Compound	Space group	Theory	Stiffness matrix element C44 [GPa]	ν_H	Longitudinal sound speed in the polycrystalline material [km/s]	Speed of sound (shear waves, polycrystal) [km/s]	Debye temperature from elastic constants [K]
CoCuPtRu	P4mm	SevenNet-0 (machine-learned potential)	67.07	0.390	4.641	1.975	283.6